First-principles data

According to PBEsol, anatase HfO₂ (remark: doubtful: it includes the strain energy of another functional's geometry) has an energy relative to the fluorite phase of -14.39 meV atom⁻¹. According to PBE, anatase-type ZrO₂ has an energy relative to the fluorite phase of -58.58 meV atom⁻¹.